DFT results

## amorphous LaAlO3, reaction La-O + CH3OH → La-OCH3 + H-O of one molecule with one La-O bond, at one 2.64 Å bond picked as typical, with the attacked La bonded to 7 O, and the leaving O to 2 Al and 1 La at angles of 92° and 113° to the bond
rev-vdW-DF2 on r2SCAN+rVV10 geometries results
remark: the same calculation in r2SCAN+rVV10 missed its lab check on reaction energies; a learned potential made the glass; other bonds change too; the search is unsure in glasses with a metal; the attacked bond doesn't fully break
reaction energy relative to the gas-phase molecule and the pristine glass (negative = exothermic): 2.22 eV

## Ge(111), with one H on each top Ge atom, etch step (*Ge)Si(OH)3 + H(g) → *Ge• + SiH(OH)3(g) (H• breaking the last Si-Ge back bond, from the Si side), 1.25 nm² cell
HSE06-D3(BJ)//r2SCAN+rVV10 with a ωB97M-V cluster correction results
remark: not checked against measurements
ΔE_rxn (separated reactants → separated products): -1.09 eV
ΔE_rxn (separated reactants → adsorbed products, before desorption): -1.40 eV
reaction energy of the product desorption step: 0.31 eV

## the reaction SiFN(CH3)2* → SiN(CH3)2* + F* on Si-terminated Mo5Si3(110)
optB88-vdW//rev-vdW-DF2 results
remark: not checked against measurements
ΔrE for separately adsorbed species: 0.26 eV

## α-cristobalite SiO2(101) with 4.9 single Si-OH groups per nm², etch step (*O)2(*S)SiF + HF(g) + NH3(g) → (*O)(*S)SiF2 + *OH + NH3(g) (HF breaking the Si-O back bond, with NH3 as the proton's relay; S in place of one of the site's O neighbours), 1.63 nm² cell
rev-vdW-DF2//r2SCAN+rVV10 results
remark: not checked against measurements
ΔE_rxn (separated reactants → separated products): 0.12 eV
E_rxn at the best site found, isolated reactants to isolated products: -0.26 eV

## amorphous InGaZnO4, reaction Zn-O + NH3 → Zn-NH2 + H-O of one molecule with one Zn-O bond, at one 1.97 Å bond picked for a low transition state, with the attacked Zn bonded to 5 O, and the leaving O to 2 Zn, 1 Ga and 1 In at angles of 91°, 104° and 148° to the bond
r2SCAN on r2SCAN+rVV10 geometries results
remark: the same calculation in r2SCAN+rVV10 missed its lab check on reaction energies; a learned potential made the glass; other bonds change too; the search is unsure in glasses with a metal; the attacked bond doesn't fully break; includes a lasting rearrangement of the glass
reaction energy relative to the gas-phase molecule and the pristine glass (negative = exothermic): 0.05 eV

## H loss from adsorbed HCOOH to give COOH* and H* on Ir(211) after preadsorption of 1.6 C5H5 per nm², 1.82 nm² cell
optB88-vdW//rev-vdW-DF2 results
remark: not checked against measurements
ΔrE for separately adsorbed species: -1.04 eV

## reaction ZrCpCl2* → ZrCl2* + (Cp)* on Al-terminated D023-ZrAl3(110)
r2SCAN+rVV10//rev-vdW-DF2 results
remark: this method puts whole depositions too far uphill
ΔrE for separately adsorbed species: 0.90 eV

## reaction Al(C2H5)(hfac)* → Al(C2H5)* + hfac* on Al/Cu-terminated η2-CuAl(001) (axes b < c < a), hfac: hexafluoroacetylacetonate
RPBE//rev-vdW-DF2 results
remark: this method puts whole depositions too far uphill
ΔrE for separately adsorbed species: 0.83 eV